ωB97M-V//PBE0-D3(BJ) predicts that the gas-phase reaction Sc(OMe)3 → Sc(OMe)2 + OMe (remark: not checked against measurements) has a reaction enthalpy for bond cleavage at 298 K of 468.3 kJ/mol, a G(products) − G(reactants) at 298 K and 1 bar of 425 kJ/mol, a G(products) − G(reactants) at 500 K and 1 bar of 392 kJ/mol and a G(products) − G(reactants) at 700 K and 1 bar of 360 kJ/mol.
transition-state theory on optB88-vdW//r2SCAN+rVV10 (no better than guessing on published processes) predicts that the initial uptake of dicarbonyl(cyclopentadienyl)cobalt with no inhibitor on model Cu native oxide (Cu₂O(100), [μ-OH] = 5.6 nm⁻²) vs. a-SiO₂ ([OH] = 4.1 nm⁻²) (partial pressure of the precursor: 10 Pa) (remark: r2SCAN+rVV10 missed its lab check on sticking probabilities; first steps on ideal surfaces, not a film's selectivity; one patch of a glass that a learned potential made; the slab has a lower form; this approach missed its lab check on selectivity; uptake on SiO2 may be too low; uptake on oxidised Cu may be too low) has a log10(rate on oxidised Cu / rate on SiO₂) at 150 °C of 3.1, a log10(rate on oxidised Cu / rate on SiO₂) at 250 °C of 2.2 and a log10(rate on oxidised Cu / rate on SiO₂) at 350 °C of 1.6.
r²SCAN predicts that the 108 O atoms in amorphous indium-gallium oxide (1:2 In:Ga) (quenched structure 2, no defects) (remark: such values missed their lab check; a learned potential made the glass) has a site-averaged absolute value of C_Q for ¹⁷O (all O sites) of 4.48 MHz, an average magnitude of C_Q(¹⁷O) for the 82 O atoms bonded to 3 metals of 5.09 MHz and an average magnitude of C_Q(¹⁷O) for the 24 O atoms bonded to 4 metals of 2.33 MHz.
r2SCAN with spin–orbit coupling + Boltzmann transport predicts that Ta₃B₂ in P4/mbm, #127 (remark: the same calculation in r2SCAN missed its lab check) has a phonon-limited electrical resistivity along a at 373 K of 15.9 μΩ-cm, a phonon-limited electrical resistivity along c at 373 K of 9.04 μΩ-cm and a directionally averaged electron-phonon resistivity at 373 K of 12.7 μΩ-cm.
r2SCAN molecular dynamics predicts that one impact of a neutral 25 eV He atom on pristine tungsten (100) surface (perpendicular impact on a slab at 0 K, lateral offsets of 0.53 Å from an uppermost W and 1.73 Å from W lying 1.5 Å below the top, depth positive below the highest host atom) (remark: one trajectory, not a mean) has a ΔE_pot(t = 13.1 fs) of 1.69 eV, a ΔE_pot(t = 17.1 fs) of 0.83 eV, a ΔE_pot(t = 20.9 fs) of 0.32 eV, a ΔE_pot(t = 24.8 fs) of 0.33 eV, a ΔE_pot(t = 28.6 fs) of 0.34 eV and a ΔE_pot(t = 69.1 fs) of 0.82 eV.
r2SCAN + Landauer transport predicts that Cl occupying Ti sites at the (131) twin plane in C54 TiSi₂ (1.37 nm⁻² solute, setting a < b < c) (remark: this method missed its lab check on pure metals' clean boundaries; may not be converged) has a change in specific resistance relative to the clean grain boundary of 0.020 fΩ m², an area-specific resistance of 1.96 fΩ m², a R̄ of 55.0 % and a Landauer conductance per unit area of 0.2805 ×10¹⁵ S/m².
r2SCAN-D4//ωB97X-D3(BJ) gives the gas-phase dissociative ionization e⁻ + MeCH=NH → CH3CHN⁺ (rearranged) + H + 2 e⁻ (parent molecule: ethanimine) a thermochemical threshold at 0 K of 10.21 eV.
r²SCAN predicts that a Zn atom (bonded to 5 O; to 4 O without the defect; 3.83 Å from the defect) at an O vacancy holding two H (charge 0; as two H on metals; the missing O was bonded to 3 In and 1 Zn; nearest metals In at 2.1 Å, In at 2.3 Å, Zn at 2.3 Å, In at 2.4 Å and Zn at 2.9 Å) in a-InGaZnO₄ (remark: such values missed their lab check; a learned potential made the glass; includes a lasting rearrangement of the glass) has a nuclear quadrupole coupling constant C_Q of ⁶⁷Zn of -23.0 MHz and an electric-field-gradient (EFG) asymmetry η of 0.58.
r²SCAN predicts that SnO₂ (P42/mnm) heavily doped with Nb to 1.7×10²¹ cm⁻³ (6.25% substitution of Sn) (neutral dopants in a periodic supercell, undoped r2SCAN lattice parameters, without SOC) (remark: the same calculation in HSE06 missed its lab check; dopant states pin the Fermi level, so the carrier count is an estimate) has a ΔEBM (pristine host, rigid-band model, equal electron density) of 0.747 eV, a m*_opt (undoped host, rigid bands, same electron concentration) of 0.309 m_e and an unscreened plasma energy of the undoped host in the rigid-band approximation at the same electron concentration of 1.21 eV.
PW6B95-D3(BJ)//ωB97X-D3(BJ) predicts that the gas-phase ligand exchange WH2Cp2 + Zn(C2H5)2 → WH(C2H5)Cp2 + ZnH(C2H5) (remark: not checked against measurements; part of the path wasn't followed, so the barrier may be higher) has an enthalpy change from the separated reactants to the singlet activated complex at 298 K of 116.2 kJ/mol.
harmonic transition-state theory on r2SCAN+rVV10//rev-vdW-DF2 predicts that the elementary step TiHCl₃* + * → TiCl₃* + H* on Al₃Ti(110) with Al termination (remark: the same calculation in rev-vdW-DF2 missed its lab check on barriers; may include the slab's own magnetism) has a log₁₀ of the forward rate constant kf (s⁻¹) at 200 °C of 6.6, a log₁₀ of the forward rate constant kf (s⁻¹) at 300 °C of 7.9, a log₁₀ of the forward rate constant kf (s⁻¹) at 400 °C of 8.8 and a log10 of the reverse rate constant in s⁻¹ at 300 °C, per site at unit coverages of 9.7.
transition-state theory on rev-vdW-DF2//r2SCAN+rVV10 predicts that the reaction N-H* + Hf(MeCp)2Me(OMe) → N-Hf(MeCp)2Me* + MeOH (Hf(MeCp)2Me(OMe) = methoxo(methyl)bis(methylcyclopentadienyl)hafnium) at a full inhibitor layer of acetylacetone (enol) (bound by Hacac + NH2* → C5H7O2* + NH3; 3.4 per nm²) on amorphous Si3N4 with 4.3 NH2 and 4.3 NH per nm² (1.16 nm² cell, gas at 10 Pa) (remark: not checked against measurements; from a constrained structure, not a true saddle; its edge-sharing tetrahedra may be unusually reactive; one patch of a glass that a learned potential made; the final products' energy is unknown; the slab has a lower form; with estimated vibrations) has a log10 of the net turnover frequency in s⁻¹ at 150 °C, neglecting competing reactions of -99.6, a log10 of the net turnover frequency in s⁻¹ at 250 °C, neglecting competing reactions of -81.6 and a log10 of the net turnover frequency in s⁻¹ at 350 °C, neglecting competing reactions of -69.3.
r2SCAN+rVV10 gives the Al(111)/w-Al₀.₆₇Sc₀.₃₃N(0001)/Al(111) capacitor in short circuit (8 cation planes thick, ordered alloy with zigzag chains of the rarer cation, fcc Al strained to fit the film, abrupt single-domain model, with 2/3 N added for each outermost cation at its top interface, polarized toward the top interface) (remark: not checked against measurements; an electrode reconstructed; an electrode reconstructed in the reference capacitor; includes any change in the interface's reconstruction) an energy change on adding nitrogen to the stoichiometric interface from N₂ at 0 K, no correction applied of -2.84 eV per N added.
r2SCAN + Landauer transport predicts that the (20-21) twin boundary in WC-type MoP (remark: this method missed its lab check on pure metals' clean boundaries) has an area-specific resistance of 1.72 fΩ m², a R̄ of 52.2 % and a Landauer conductance per unit area of 0.3037 ×10¹⁵ S/m².
HISS gives the O-site N dopant in amorphous InGaZnO (In/Ga/Zn = 4/1/1) (n-type limit (EF at the CBM), ½N₂ and ½O₂ reservoirs, O site with pre-defect bonds to In of 2.12, 2.15, 2.17 and 2.20 Å) (remark: a learned potential made the glass; not checked against measurements, and a related check on crystals missed; one site in one model) a ΔEf (charge +1) of 6.25 eV and a ΔEf (charge -1) of 3.95 eV.
ωB97X-D3(BJ) gives gaseous TiF(OH)3⁺ (doublet, cation of: fluorotrihydroxotitanium) a vibrational zero-point energy of 1.068 eV, a lowest harmonic vibrational frequency of 22 cm-1 and a maximum harmonic vibrational wavenumber of 3876 cm-1.